DFT results

Cd2Hg2S5Zn in #119, (001) biaxial strain, ε_∥ = -1.5%, ε_⊥ = 0; HSE06; calculated minimum direct band gap 1.535 eV; strain energy 4.646 meV per atom; direction-averaged in-plane stress σ_ip (positive for tension) -2.096 GPa
Na2HgBr2I2 in P1, on the lattice of Ag2HgBr2I2; HSE06; calculated minimum direct band gap 3.232 eV
BaLi2PSb in #107; SOGGA11-X; calculated minimum direct band gap 2.300 eV
SnGe5 in Imm2, +3% biaxial strain in the (010) plane; HSEsol (remark: doubtful); calculated minimum direct band gap 0.244 eV
Cd2Hg2Se5Zn in #44; r²SCAN; calculated minimum direct band gap 0.301 eV
Al2BaO6Zr in #164, same cell size and shape as PbAl2ZrO6; r²SCAN; calculated minimum direct band gap 2.682 eV
BiMoN3 in Cmcm, -3% biaxial strain in the (001) plane; PBEsol; calculated minimum direct band gap 0.946 eV
chalcopyrite BCuSe2 in #122; RS-DDH; calculated minimum direct band gap 2.281 eV
BrTeY in #59, ε_biax = +1% in the (001) plane; DD-RSH-CAM; calculated minimum direct band gap 2.799 eV
FrLuSe2 in #194; DD-r2SCANH; calculated minimum direct band gap 3.455 eV
AgIn3As2S2 in P-4m2, at 4.5 GPa; HSE06; calculated minimum direct band gap 0.868 eV
Hg2Zn3Se4Te in R3m, at 2 GPa; HSE06; calculated minimum direct band gap 0.716 eV